First-principles data

CaCdPH (P63mc) by PET-MAD-S 1.6 (machine-learned potential) -> volume 19.0 Å³/atom